Compound & Space group & System & Theory & Result \\
\hline
CuAu-ordered Ga$_{0.5}$Al$_{0.5}$As & - & -1% biaxial strain in the (001) plane & GW (G0W0 from LDA) & calculated lowest direct band-gap energy E$_{dir}$ 1.351 eV \\
LiBiPCl & No. 31 & - & GGA-PBEsol & B$_0$ 30 GPa \\